CoAlF6 (R-3) / DFT-PBEsol / volume 11.4 Å³/atom
TlSeO2F (P2_1/m), fixed KSeO2F cell / DFT-PBEsol / conduction-band effective mass 0.70 mₑ
Ti2Al2O7 (C2/c), P = 12 GPa / TPSS / calculated VBM–CBM gap 3.05 eV
Al2SSe2 (I41md) / DFT-HSE06 / calculated VBM–CBM gap 3.61 eV